Compound & Symmetry & Case & Method & Remark & Substitutional energy [eV] \\
\hline
Mn3O4 & I41/amd & Cd substituting for Mn (site 1 of 2), 1 in 12 & r2SCAN & not the ground state; doubtful: it includes the strain energy of another functional's geometry & 1.53 \\